ωB97M-V//PBE0-D3(BJ) gives the gas-phase reaction ReO3I → ReO3 + I a BDE_298 of 256.0 kJ/mol, a Gibbs free energy change of the reaction at 298 K and 1 bar of 215 kJ/mol, a Gibbs free energy change of the reaction at 500 K and 1 bar of 187 kJ/mol and a Gibbs free energy change of the reaction at 700 K and 1 bar of 159 kJ/mol.
ωB97M(2)//PBE0-D3(BJ) gives the gas-phase reaction ZnCl(OCH2CF3) → ZnCl + OCH2CF3 (remark: not checked against measurements) a BDE_298 of 369.6 kJ/mol.
CCSD(T)//PBE0-D3(BJ) predicts that the gas-phase reaction InMe2(Me-amd) → InMe2 + Me-amd (Me-amd: N,N'-dimethylacetamidinato) (remark: not checked against measurements; the program warned about an electronic state) has a BDE_298 of 377.1 kJ/mol.
PBE0-D3(BJ) gives the gas-phase reaction Ca(nacnac)2 → Ca(nacnac) + nacnac (nacnac: N,N'-dimethyl-2,4-pentanediiminato) (remark: not checked against measurements) a BDE_298 of 410.1 kJ/mol and an entropy of reaction at 298 K and 1 bar of 206 J/(mol K).
ωB97M(2)//PBE0-D3(BJ) gives the gas-phase reaction TaO(NMe2)3 → TaO(NMe2)2 + NMe2 (remark: not checked against measurements) a BDE_298 of 387.3 kJ/mol.
ωB97M(2)//PBE0-D3(BJ) predicts that the gas-phase reaction Ta(NtBu)(NMe2)3 → Ta(NtBu)(NMe2)2 + NMe2 (remark: not checked against measurements) has a BDE_298 of 390.6 kJ/mol.
ωB97M(2)//PBE0-D3(BJ) predicts that the gas-phase reaction V(NtBu)Et3 → V(NtBu)Et2 + Et has a BDE_298 of 239.6 kJ/mol.
PBE0-D3(BJ) gives the gas-phase reaction ZnCl2(NH2Me) → ZnCl2 + MeNH2 (remark: not checked against measurements) a BDE_298 of 95.4 kJ/mol and an entropy of reaction at 298 K and 1 bar of 122 J/(mol K).
PBE0-D3(BJ) gives the gas-phase reaction InCl2(NMe2) → InCl(NMe2) + Cl (remark: not checked against measurements) a BDE_298 of 356.4 kJ/mol and an entropy of reaction at 298 K and 1 bar of 165 J/(mol K).
CCSD(T)//PBE0-D3(BJ) gives the gas-phase reaction SnMe3(CH2Ph) → SnMe3 + CH2Ph a BDE_298 of 250.7 kJ/mol.
r²SCAN-D4//PBE0-D3(BJ) predicts that the gas-phase reaction AsMe2(OH) → AsMe2 + OH (remark: not checked against measurements) has a BDE_298 of 341.0 kJ/mol.
CCSD(T)//PBE0-D3(BJ) predicts that the gas-phase reaction ZrF4(PMe3) → ZrF4 + PMe3 (remark: not checked against measurements) has a BDE_298 of 80.7 kJ/mol.
PBE0-D3(BJ) gives the gas-phase reaction NH2Br → NHBr + H (remark: not checked against measurements) a BDE_298 of 375.8 kJ/mol and an entropy of reaction at 298 K and 1 bar of 115 J/(mol K).
CCSD(T)//PBE0-D3(BJ) predicts that the gas-phase reaction SiCl4(AsH3) → SiCl4 + AsH3 (remark: not checked against measurements; a ligand is only loosely held) has a BDE_298 of 2.6 kJ/mol.
CCSD(T)//PBE0-D3(BJ) predicts that the gas-phase reaction Si(OMe)3(OEt) → Si(OMe)3 + OEt (remark: not checked against measurements) has a BDE_298 of 527.9 kJ/mol.
r²SCAN-D4//PBE0-D3(BJ) predicts that the gas-phase reaction Al(OMe)3 → Al(OMe)2 + OMe (remark: not checked against measurements) has a BDE_298 of 443.5 kJ/mol.
PBE0-D3(BJ) predicts that the gas-phase reaction BiEt2 → BiEt + Et (remark: not checked against measurements) has a BDE_298 of 150.8 kJ/mol and an entropy of reaction at 298 K and 1 bar of 182 J/(mol K).
r²SCAN-D4//PBE0-D3(BJ) predicts that the gas-phase reaction AsH2(iBu) → AsH2 + iBu has a BDE_298 of 232.7 kJ/mol.
ωB97M-V//PBE0-D3(BJ) predicts that the gas-phase reaction NiI → Ni + I (remark: spin-orbit coupling is treated only roughly; a ground state's spin is unsure) has a BDE_298 of 265.1 kJ/mol, a Gibbs free energy change of the reaction at 298 K and 1 bar of 236 kJ/mol, a Gibbs free energy change of the reaction at 500 K and 1 bar of 216 kJ/mol and a Gibbs free energy change of the reaction at 700 K and 1 bar of 196 kJ/mol.
ωB97M-V//PBE0-D3(BJ) predicts that the gas-phase reaction BiMe2(NH2) → BiMe2 + NH2 (remark: not checked against measurements) has a BDE_298 of 232.6 kJ/mol, a Gibbs free energy change of the reaction at 298 K and 1 bar of 189 kJ/mol, a Gibbs free energy change of the reaction at 500 K and 1 bar of 159 kJ/mol and a Gibbs free energy change of the reaction at 700 K and 1 bar of 130 kJ/mol.
ωB97M-V//PBE0-D3(BJ) gives the gas-phase reaction PF2 → PF + F a BDE_298 of 505.5 kJ/mol, a Gibbs free energy change of the reaction at 298 K and 1 bar of 469 kJ/mol, a Gibbs free energy change of the reaction at 500 K and 1 bar of 445 kJ/mol and a Gibbs free energy change of the reaction at 700 K and 1 bar of 420 kJ/mol.
ωB97M-V//PBE0-D3(BJ) predicts that the gas-phase reaction AlCl2(OCH2CF3) → AlCl2 + OCH2CF3 (remark: not checked against measurements) has a BDE_298 of 493.2 kJ/mol, a Gibbs free energy change of the reaction at 298 K and 1 bar of 436 kJ/mol, a Gibbs free energy change of the reaction at 500 K and 1 bar of 396 kJ/mol and a Gibbs free energy change of the reaction at 700 K and 1 bar of 356 kJ/mol.
ωB97M(2)//PBE0-D3(BJ) predicts that the gas-phase reaction ReEt(CO)5 → ReEt(CO)4 + CO (remark: not checked against measurements) has a BDE_298 of 116.4 kJ/mol.
CCSD(T)//PBE0-D3(BJ) gives the gas-phase reaction GeH2(OMe2) → GeH2 + Me2O (remark: not checked against measurements) a BDE_298 of 68.9 kJ/mol.